Computed values

Q: What does DFT-LDA give for Ru3Cr in Pm-3m (uniaxial ε_[001] = +2.4%, ε⊥ = 0)?
A: The D(E) averaged from about 0.2 eV below to about 0.2 eV above EF is 1.117 states/eV per atom and the ⟨vF⟩ is 4.205 10⁵ m/s.

Q: What does DFT (PBEsol) give for Al5Pt2Ir3 in P4/mmm ((001)-plane biaxial strain: -2%)?
A: The D(E) averaged from about 0.2 eV below to about 0.2 eV above EF is 0.254 states/eV per atom, the strain-induced change in total energy is 9.598 meV per atom and the mean in-plane normal stress in the tension-positive convention is -5.402 GPa.

Task: estimate the r2SCAN+D3(BJ) result for V2PSe2 in R-3m.
Answer: D(E) averaged from about 0.2 eV below to about 0.2 eV above EF 0.781 states/eV per atom

Task: estimate the BLYP result for Au5Rh in C2/m.
Answer: D(E) averaged from about 0.2 eV below to about 0.2 eV above EF 0.651 states/eV per atom

Task: estimate the HSE12s result for CoGe in F-43m.
Answer: D(E) averaged from about 0.2 eV below to about 0.2 eV above EF 0.355 states/eV per atom and ⟨vF⟩ 7.571 10⁵ m/s

Q: What does DFT (PBEsol) give for Zn2Au in Immm (lattice fixed to that of AuAg2)?
A: The D(E) averaged from about 0.2 eV below to about 0.2 eV above EF is 0.274 states/eV per atom.

Q: What does DFT (PBEsol) give for Co2Ga2Ge in P-3m1 (-2% biaxial strain in the (0001) plane)?
A: The D(E) averaged from about 0.2 eV below to about 0.2 eV above EF is 0.610 states/eV per atom, the strain-induced change in total energy is 11.62 meV per atom and the mean in-plane normal stress in the tension-positive convention is -6.939 GPa.

Q: What does DFT (PBEsol) give for BaSrNi2Zn2Ge4 in C222 (at 12 GPa)?
A: The D(E) averaged from about 0.2 eV below to about 0.2 eV above EF is 0.462 states/eV per atom.

Q: What does HSE06 hybrid DFT give for Li3BiSe4 in Cmmm?
A: The D(E) averaged from about 0.2 eV below to about 0.2 eV above EF is 0.166 states/eV per atom.

Q: What does r2SCAN meta-GGA give for La2SmAg in I4/mmm (remark: not the ground state)?
A: The D(E) averaged from about 0.2 eV below to about 0.2 eV above EF is 2.030 states/eV per atom, the degree of spin polarisation around EF is 51.16 % and the max. atomic spin moment ms is 5.798 μB.

Q: What does HSE06 hybrid DFT give for Zn2Ag3CuSr4 in Cm ((001)-plane biaxial strain: -1%) (remark: doubtful)?
A: The D(E) averaged from about 0.2 eV below to about 0.2 eV above EF is 0.448 states/eV per atom.

Q: What does r2SCAN+D3(BJ) give for 1T-niobium disulphide (+2% uniaxial strain parallel to [11-20])?
A: The D(E) averaged from about 0.2 eV below to about 0.2 eV above EF is 0.618 states/eV per atom, the ⟨vF⟩ is 4.455 10⁵ m/s, the strain-induced change in total energy is 3.333 meV per atom and the uniaxial tensile stress (negative in compression) is 2.882 GPa.

Task: estimate the HSE06 hybrid DFT result for Bi2Cr2Ra in I4/mmm (under an applied pressure of 1 GPa).
Answer: D(E) averaged from about 0.2 eV below to about 0.2 eV above EF 0.326 states/eV per atom and max. atomic spin moment ms 3.997 μB

Q: What does HSE06 hybrid DFT give for Nb2Se3 in P21/m ((100)-plane biaxial strain: +3.6%)?
A: The D(E) averaged from about 0.2 eV below to about 0.2 eV above EF is 0.389 states/eV per atom, the strain-induced change in total energy is 26.02 meV per atom and the mean in-plane normal stress in the tension-positive convention is 4.938 GPa.

Q: What does r2SCAN meta-GGA give for Ag3AuBa2Ge4 in P-4m2 (under an applied pressure of 1.5 GPa)?
A: The D(E) averaged from about 0.2 eV below to about 0.2 eV above EF is 0.450 states/eV per atom.

Task: estimate the r2SCAN meta-GGA result for AgCuHgPbS4 in I-4.
Answer: D(E) averaged from about 0.2 eV below to about 0.2 eV above EF 0.164 states/eV per atom

Task: estimate the MS0 result for Al3Ir2Fe in P4/mmm.
Answer: D(E) averaged from about 0.2 eV below to about 0.2 eV above EF 0.229 states/eV per atom and max. atomic spin moment ms 0.000 μB

Q: What does rSCAN give for CuNb3 in Pm-3n (lattice fixed to that of Nb3Au)?
A: The D(E) averaged from about 0.2 eV below to about 0.2 eV above EF is 1.424 states/eV per atom.

Task: estimate the LAK result for cubic NbSrO3 (under an applied pressure of 15 GPa).
Answer: D(E) averaged from about 0.2 eV below to about 0.2 eV above EF 0.223 states/eV per atom

Task: estimate the LDA (VWN) result for NbSiSe in P4/nmm ((001)-plane biaxial strain: -1.6%).
Answer: D(E) averaged from about 0.2 eV below to about 0.2 eV above EF 0.441 states/eV per atom

Q: What does DFT (PBEsol) give for Ni2Fe5Mn in Pmmm?
A: The D(E) averaged from about 0.2 eV below to about 0.2 eV above EF is 1.093 states/eV per atom, the degree of spin polarisation around EF is -29.14 % and the max. atomic spin moment ms is 2.869 μB.

Q: What does r2SCAN meta-GGA give for V4CrFe3 in P4/mmm (remark: doubtful)?
A: The D(E) averaged from about 0.2 eV below to about 0.2 eV above EF is 0.806 states/eV per atom, the degree of spin polarisation around EF is 29.36 % and the max. atomic spin moment ms is 1.930 μB.

Q: What does vdW-DF2 give for BiZrSc in I4/mmm ((110)-plane biaxial strain: -4.5%)?
A: The D(E) averaged from about 0.2 eV below to about 0.2 eV above EF is 1.195 states/eV per atom, the strain-induced change in total energy is 47.32 meV per atom and the mean in-plane normal stress in the tension-positive convention is -6.968 GPa.

Q: What does DFT-LDA give for CuCaO2 in P21/m (under an applied pressure of 2 GPa)?
A: The D(E) averaged from about 0.2 eV below to about 0.2 eV above EF is 0.252 states/eV per atom.

Task: estimate the SCAN result for Nb3In in Pm-3n.
Answer: D(E) averaged from about 0.2 eV below to about 0.2 eV above EF 1.444 states/eV per atom

Q: What does rev-vdW-DF2 give for NbBaP2 in R-3m?
A: The D(E) averaged from about 0.2 eV below to about 0.2 eV above EF is 0.667 states/eV per atom and the ⟨vF⟩ is 3.485 10⁵ m/s.

Q: What does r2SCAN meta-GGA give for CsCl-type AlIr?
A: The D(E) averaged from about 0.2 eV below to about 0.2 eV above EF is 0.256 states/eV per atom and the ⟨vF⟩ is 4.643 10⁵ m/s.

Task: estimate the r2SCAN meta-GGA result for ZrTa2WC4 in C2/m.
Answer: D(E) averaged from about 0.2 eV below to about 0.2 eV above EF 0.358 states/eV per atom

Q: What does PBEsol+D3(BJ) give for CuCaOSe in P4/nmm (lattice fixed to that of CaCuOTe) (remark: doubtful)?
A: The D(E) averaged from about 0.2 eV below to about 0.2 eV above EF is 0.901 states/eV per atom.

Task: estimate the r2SCAN meta-GGA result for TiNbSe4 in Cmmm.
Answer: D(E) averaged from about 0.2 eV below to about 0.2 eV above EF 0.541 states/eV per atom

Q: What does HSE06 hybrid DFT give for Ni3Sb in P63/mmc (under an applied pressure of 20 GPa)?
A: The D(E) averaged from about 0.2 eV below to about 0.2 eV above EF is 0.457 states/eV per atom.

Task: estimate the WC result for Ni2RhIr7 in P3m1.
Answer: D(E) averaged from about 0.2 eV below to about 0.2 eV above EF 1.373 states/eV per atom